{"formula": "TiN(100) (clean surface)", "case": "reaction C8H11O2Si* + H2 → C8H12O2Si + H* at a full inhibitor layer of trimethoxy(phenyl)silane (bound by SiPh(OMe)3 → SiC8H11O2* + CH3O*; 1.1 per nm²), 1.78 nm² periodic slab model", "xc": "rev-vdW-DF2//r2SCAN+rVV10", "remark": "r2SCAN+rVV10 missed its lab check on layers' densities and losses; its electronic state is in doubt; other bonds change too", "barrier height measured from the adsorbed state [eV]": 2.08, "transition-state energy referenced to the reactants at infinite separation [eV]": 1.95, "reaction energy from the separated reactants to the adsorbed products [eV]": 1.36, "product desorption energy [eV]": 0.84}
{"formula": "non-crystalline HfO₂ with 6.7 surface OH groups per square nanometer", "case": "reaction O-H* + HfCpCl3 → O-HfCl3* + CpH (HfCpCl3 = trichloro(cyclopentadienyl)hafnium) at a full inhibitor layer of acetic acid (bound by AcOH + OH* → C2H3O2* + H2O; 6.7 per nm²), less one molecule per cell,, surface cell area 1.19 nm², p = 10 Pa", "xc": "transition-state theory on HSE06-D3(BJ)//r2SCAN+rVV10", "remark": "not checked against measurements; a lower path may exist; a surface atom is drawn up, over an unknown barrier; an unconfirmed saddle; one patch of a glass that a learned potential made; the top may be a constrained point on the way into the layer; with estimated vibrations", "Arrhenius activation energy of the surface reaction starting from the adsorbed state at 250 °C [eV]": 1.97, "log10 of the first-order rate constant for reaction of the adsorbed species, in s⁻¹, at 250 °C": -5.9, "log10 of the back-reaction rate constant in s⁻¹ at 250 °C": 1.2, "log10 of the reactive sticking probability at 250 °C": -12.0}
{"formula": "bare Cu(110) slab", "case": "MoO2Cl2 adsorbed on a full inhibitor layer of (dimethylamino)trimethylsilane (bound by SiMe3(NMe2) → SiC5H14N* + ½ H2; 1.9 per nm²), less one molecule per cell,, 1.08 nm² periodic slab model", "xc": "r2SCAN+rVV10", "shortest distance from the molecule's O to the surface's Cu [Å]": 1.95, "shortest distance from the molecule's Cl to the surface's Cu [Å]": 2.25, "shortest distance from the molecule's Mo to the surface's Cu [Å]": 2.54, "Δz of the precursor's Mo from the undisturbed layer's top heavy atom, positive above it [Å]": -2.8, "net Bader charge on the adsorbed molecule [e]": -1.22}
{"formula": "bare W(110) slab", "case": "reaction Si2Cl6 → Si2Cl5* + Cl* at a full inhibitor layer of butanethiol (bound by BuSH → C4H9S* + ½ H2; 6.1 per nm²), surface cell area 1.48 nm², p = 10 Pa", "xc": "transition-state theory on rev-vdW-DF2//r2SCAN+rVV10", "remark": "not checked against measurements; from a constrained structure, not a true saddle; the final products' energy is unknown; the inhibitors move aside, over an unknown barrier; with estimated vibrations", "log₁₀ of the net reaction rate per surface site (s⁻¹) at 250 °C, side reactions ignored": -66.1, "log₁₀ of the net reaction rate per surface site (s⁻¹) at 400 °C, side reactions ignored": -51.5, "log₁₀ of the net reaction rate per surface site (s⁻¹) at 550 °C, side reactions ignored": -42.2}
{"formula": "methylated amorphous SiO2 (a model of SiOCH), with 2.8 Si-CH3 and 1.4 OH per nm²", "case": "reaction O-H* + Ru(tmm)(CO)3 → O-Ru(CO)3(tmm·H)* (Ru(tmm)(CO)3 = tricarbonyl(trimethylenemethane)ruthenium) at a full inhibitor layer of 1,3-diisopropylimidazol-2-ylidene (bound by IiPr + H* → C9H17N2*; 0.7 per nm²), 1.45 nm² cell, gas at 10 Pa", "xc": "transition-state theory on rev-vdW-DF2//r2SCAN+rVV10", "remark": "not checked against measurements; one patch of a glass that a learned potential made; the product can fall back, so it assumes a further step that takes 1 s; the slab may have a lower form; with estimated vibrations", "log₁₀ of the net reaction rate per surface site (s⁻¹) at 150 °C, side reactions ignored": -29.0, "log₁₀ of the net reaction rate per surface site (s⁻¹) at 250 °C, side reactions ignored": -26.1, "log₁₀ of the net reaction rate per surface site (s⁻¹) at 350 °C, side reactions ignored": -24.2}
{"formula": "(0001) face of ruthenium with atomic oxygen adsorbed in one of every four hcp hollows (2×2 periodicity)", "case": "full inhibitor layer of butanethiol (bound by BuSH → C4H9S* + ½ H2), 5.7 molecules per nm² in a 1.76 nm² surface cell", "xc": "optB88-vdW//r2SCAN+rVV10", "remark": "r2SCAN+rVV10 missed its lab check on layers' densities and losses", "average energy change of the reaction per molecule [eV]": -1.71}